| formula | space group | system | theory | result |
|---|---|---|---|---|
| monoclinic MoS6Se2SnTa2 | #6 | superlattice with 1/1 periodicity | r²SCAN+rVV10 | volume 21.0 Å³ per atom |
| tetragonal As4BeHgSi2 | #82 | - | EV93 | hole mass (harmonic mean over directions) 0.201 m_e |
| monoclinic CdHgMg4S2SeTe3 | #8 | superlattice with 2/2 periodicity | DFT (PBEsol) | formation energy -0.80 eV per atom |
| Pt2AgGa | P4/mmm | - | MACE-MPA-0 (machine-learned potential) | shear modulus (Hill average) 43.93 GPa; Young's modulus (Hill average) 120.2 GPa; elastic constant C11 215.9 GPa; elastic constant C12 101.4 GPa; elastic constant C13 133.7 GPa; elastic constant C33 199.3 GPa |
| RbTlF2 | Amm2 | 3 + 3 superlattice | OFR2 | calculated band gap 1.86 eV |
| rhombohedral AsBiLu4Sb2 | #166 | superlattice with 2/2 periodicity | DFT (r2SCAN) | density of states within about 0.4 eV of the Fermi level 0.126 states/eV per atom |
| orthorhombic MoSi (molybdenum silicide) | #62 | - | DFT (r2SCAN) | formation energy -0.23 eV per atom |
| cubic Fe3Ge (iron germanide) | #223 | - | DFT (PBEsol) | density 8.534 g/cm³; mean distance to the nearest neighbour 2.336 Å; lattice constant a 4.538 Å; mean distance from Ge to its 12 nearest neighbours 2.537 Å |